silylation channel of the gas-phase SiH(CH3)3 + SiH4 reaction leading to CH3Si(CH3)2SiH3 + H2; transition-state theory with Eckart tunneling on ωB97M-V//ωB97X-D3(BJ) (remark: not checked against measurements); log10 of the reaction efficiency k/k_coll at 100 °C in the high-pressure limit: -46.3; log10 of the reaction efficiency k/k_coll at 200 °C in the high-pressure limit: -37.3; log10 of the reaction efficiency k/k_coll at 300 °C in the high-pressure limit: -31.3; log10 of the reaction efficiency k/k_coll at 400 °C in the high-pressure limit: -27.1
amorphous 2:1:1 indium-gallium-zinc oxide, In atom (bonded to 6 O; 3.91 Å from the defect) at an O vacancy (charge 0; the missing O was bonded to 1 In, 1 Ga and 1 Zn; nearest metals Ga at 1.5 Å, In at 1.9 Å, Zn at 2.5 Å, Ga at 3.4 Å and Zn at 3.5 Å); LAK on r2SCAN geometries (remark: such values missed their lab check, which had only other elements; a learned potential made the glass); QCC C_Q for In-115: 226 MHz
Mg2Tl (space group P-62m), r2SCAN-optimized geometry; r2SCAN + spin-orbit coupling + Boltzmann transport with a constant mean free path (remark: not checked against measurements); Δρ⊥/ρ0 (orbital, averaged over three axes, Bλ = 100 T·nm): 2.1 %; Δρ⊥/ρ0 (orbital, averaged over three axes, Bλ = 1000 T·nm): 50 %; longitudinal orbital MR ratio [ρ(B) − ρ(0)]/ρ(0) at Bℓ = 100 T nm, three-axis mean: 0.64 %; longitudinal orbital MR ratio [ρ(B) − ρ(0)]/ρ(0) at Bℓ = 1000 T nm, three-axis mean: 14 %
hexagonal La2O3 (space group P-3m1), F on O's site, in its lowest form at each charge; r2SCAN (remark: not checked against measurements); algebraically smallest eigenvalue of Pij, the elastic dipole tensor, in the +1 charge state with EF at the valence-band edge (positive if the crystal expands): 1.8 eV; elastic dipole P_mid (intermediate eigenvalue, positive for outward expansion of the crystal), charge +1, EF = VBM: 1.9 eV; P1 in the +1 charge state for EF = Ev (elastic dipole principal values ordered P1 ≥ P2 ≥ P3, positive for dilatation of the crystal): 1.9 eV
methylated amorphous SiO2 (a model of SiOCH), with 2.8 Si-CH3 and 1.4 OH per nm², carrying the product of O-H* + Ru(C6H6)(chd) → O-Ru(C6H6)(chd·H)*, reaction Ru(C6H6)(chd·H)* + H2 → Ru(chd·H)(H2)* + C6H6 (with further changes of bonds), slab cell with a surface area of 1.45 nm²; HSE06-D3(BJ)//r2SCAN+rVV10 (remark: not checked against measurements; a lower path may exist; one patch of a glass that a learned potential made; the slab may have a lower form); Ea from the adsorbed state: 1.13 eV; ETS relative to the separated reactants: 1.04 eV
Si(001)-(2×1), bare except at the reaction site, reaction BH2* → BH* + H* (decomposition of an adsorbed fragment; the group's H moves to a surface Si atom that is three or more bonds from its site, and its B atom bonds to a surface Si atom that is two bonds from its site) at the two atoms of one dimer (Si-BH2 and Si-H), lateral cell area of 2.36 nm²; transition-state theory on r2SCAN+rVV10 (remark: this method missed its lab check on barriers; a bare dimer is flat rather than buckled in some state; a spin crossing wasn't calculated; a structure isn't fully relaxed; its electronic state is in doubt; the surface rearranged as it relaxed); log10(k/s⁻¹) at 400 °C: 1.0; log10(k/s⁻¹) at 600 °C: 3.9; log10(k/s⁻¹) at 800 °C: 5.7; log10(k/s⁻¹) at 1000 °C: 7.0
4H-SiC (space group P63mc), B on C's site next to a vacancy of C, 4H polytype, charge 0, spin 1/2, on the quasi-cubic site of C and the quasi-cubic site of C, about C1 symmetry, nucleus: C with 4 Si at 1.87 to 1.88 Å, 4.87 Å from the atom with the most spin; r2SCAN on HSE06 geometries; Voronoi atomic spin population ρ: 0.037 electrons
orthorhombic (oIII, Pca2_1) HfO2 with 3.12% of its oxygen sites left vacant without charge compensation, 0% biaxially strained single-domain (111) film, Hf32O62 cell, axes 1 and 3 along the long axis and the fluorite-referenced polarization, respectively; PBEsol (remark: not checked against measurements); C11: 387 GPa; C22: 383 GPa; C33: 358 GPa; C23: 124 GPa; C13: 116 GPa; C12: 153 GPa